DFT results

Task: estimate the TASK result for Mg2Cd3S3Te2 in R3m.
Answer: hole mass (harmonic mean over directions) 0.416 m_e

Q: What does r²SCAN give for AgAl2AuS4 in P2221, no. 17 (keeping the AgAuGa2S4 lattice) (remark: doubtful)?
A: The hole mass (harmonic mean over directions) is 1.462 m_e.

Q: What does r²SCAN give for Hg3Mg5S7Se in P3m1, no. 156?
A: The hole mass (harmonic mean over directions) is 0.424 m_e.

Task: estimate the PBEsol result for Ca2LaTaO6 in P21/c.
Answer: hole mass (harmonic mean over directions) 3.154 m_e

Task: estimate the r²SCAN result for CdCu2I4 in I-42m, no. 121.
Answer: hole mass (harmonic mean over directions) 0.706 m_e, shear modulus (Hill average) 9.79 GPa, Young's modulus (Hill average) 25.45 GPa, elastic constant C11 30.63 GPa and elastic constant C12 19.54 GPa

Task: estimate the vdW-DF-C09 result for ClLaSe in Pmmn, no. 59 (keeping the YSeCl lattice) (remark: doubtful).
Answer: hole mass (harmonic mean over directions) 0.576 m_e

Task: estimate the rMGGAC result for BiGeNaTe3 in P3m1, no. 156.
Answer: hole mass (harmonic mean over directions) 0.566 m_e

Task: estimate the mBJ result for B7N4P3 in I-4m2, no. 119.
Answer: hole mass (harmonic mean over directions) 0.424 m_e

Q: What does r²SCAN give for PbMg2Se2Te in Immm?
A: The hole mass (harmonic mean over directions) is 0.152 m_e.

Task: estimate the MVS result for RbPbP in P63mc (on the lattice of RbPbAs).
Answer: hole mass (harmonic mean over directions) 0.627 m_e

Q: What does PBEsol give for LuAgMo2O8 in P-3m1 (at 15 GPa)?
A: The hole mass (harmonic mean over directions) is 2.861 m_e.

Task: estimate the SCAN result for MoNb2O8 in Cmm2, no. 35 (+3% isotropic strain within the (001) plane).
Answer: hole mass (harmonic mean over directions) 2.396 m_e

Q: What does HSE06 give for Cs2NaYbCl6 in Fm-3m (+2.4% biaxial strain in the (001) plane, other dimensions held) (remark: doubtful)?
A: The hole mass (harmonic mean over directions) is 2.034 m_e.

Q: What does r²SCAN give for Ga6InP7 in R3m, no. 160?
A: The hole mass (harmonic mean over directions) is 0.337 m_e.

Q: What does r²SCAN give for BrF2Na in R-3m, no. 166 (under 10 GPa) (remark: doubtful)?
A: The hole mass (harmonic mean over directions) is 0.876 m_e.

Q: What does GFN1-xTB (tight binding) give for C3GeSi2 in Cm, no. 8?
A: The hole mass (harmonic mean over directions) is 1.044 m_e.